Ba2Sb2Te5 in Pbam
functional: r2SCAN
density: 5.82 g/cm³
energy above competing phases: 31 meV/atom
cohesive energy: 3.26 eV/atom
states at Fermi level: 0.10 per eV per atom

Th4AuAs3 in Pm-3m
functional: r2SCAN+rVV10
density: 10.26 g/cm³
energy above competing phases: 22 meV/atom
cohesive energy: 6.14 eV/atom
states at Fermi level: 0.70 per eV per atom

CRu7 in P63/mmc
functional: r2SCAN
density: 11.82 g/cm³
energy above competing phases: 233 meV/atom
cohesive energy: 6.23 eV/atom
states at Fermi level: 0.87 per eV per atom

BGeO5Sc in P21/c
functional: r2SCAN+rVV10
density: 4.49 g/cm³
energy above competing phases: 28 meV/atom
cohesive energy: 6.37 eV/atom

Co2O3 in C2/m
functional: r2SCAN+U
density: 5.66 g/cm³
energy above competing phases: 115 meV/atom
observed: Co2O3 (hexagonal): density 5.18 g/cm³

Ag5O4P in Pmn21
functional: r2SCAN+rVV10
density: 7.76 g/cm³
energy above competing phases: -12 meV/atom
cohesive energy: 4.09 eV/atom
states at Fermi level: 0.06 per eV per atom

CsGa3Te8Cl12 in P1
functional: r2SCAN+rVV10
density: 3.82 g/cm³
energy above competing phases: 29 meV/atom
cohesive energy: 2.89 eV/atom

GaMo3O6 in P-1
functional: r2SCAN
density: 6.25 g/cm³
energy above competing phases: 68 meV/atom
cohesive energy: 5.56 eV/atom
states at Fermi level: 0.10 per eV per atom

Bi3LaO6 in I4/mmm
functional: r2SCAN+rVV10
density: 8.20 g/cm³
cohesive energy: 4.80 eV/atom

La3S6Sc in Pnnm, ISPIN = 1
functional: r2SCAN+rVV10
density: 4.64 g/cm³
cohesive energy: 6.01 eV/atom

Y3SiN4F in P63mc
functional: r2SCAN
density: 5.05 g/cm³
energy above competing phases: 52 meV/atom
cohesive energy: 6.24 eV/atom

BCo2PSe6 in P-31m
functional: r2SCAN+rVV10
density: 5.93 g/cm³
energy above competing phases: 123 meV/atom
cohesive energy: 3.80 eV/atom
states at Fermi level: 0.10 per eV per atom

Cu2GaGe in R-3m
functional: r2SCAN
density: 7.46 g/cm³
energy above competing phases: 117 meV/atom
cohesive energy: 3.60 eV/atom
states at Fermi level: 0.30 per eV per atom

Ti2FeN in P4/nmm
functional: r2SCAN
density: 5.78 g/cm³
energy above competing phases: 60 meV/atom
cohesive energy: 5.77 eV/atom
states at Fermi level: 0.44 per eV per atom

Be4CN2O3 in Amm2
functional: r2SCAN
density: 2.87 g/cm³
energy above competing phases: 110 meV/atom
cohesive energy: 6.01 eV/atom

AuSiNS in P21/c
functional: r2SCAN+rVV10
density: 6.68 g/cm³
energy above competing phases: 110 meV/atom
cohesive energy: 4.77 eV/atom

Hf3Si5 in P-62m
functional: r2SCAN
density: 8.68 g/cm³
energy above competing phases: 208 meV/atom
cohesive energy: 5.74 eV/atom
states at Fermi level: 0.50 per eV per atom

Ge3Sb2Se3 in Pm-3m
functional: r2SCAN+D4
density: 6.17 g/cm³
energy above competing phases: 175 meV/atom
states at Fermi level: 0.24 per eV per atom

Ba2CrO6Ru in P-3m1
functional: r2SCAN
density: 6.68 g/cm³
energy above competing phases: -25 meV/atom
cohesive energy: 5.49 eV/atom

Al3CuLa in I4mm
functional: PBEsol
density: 4.91 g/cm³
states at Fermi level: 0.28 per eV per atom

CdLi4Mg2Nb2S9 in C2/m
functional: r2SCAN
density: 3.46 g/cm³
cohesive energy: 4.06 eV/atom

BiO6RuTi in P312
functional: r2SCAN
density: 6.62 g/cm³
energy above competing phases: -3 meV/atom
cohesive energy: 5.26 eV/atom

As2BaFeZn in P4/nmm
functional: revTPSS
density: 6.40 g/cm³
states at Fermi level: 0.09 per eV per atom

CuHgO2 in P21/c
functional: r2SCAN+U
density: 9.47 g/cm³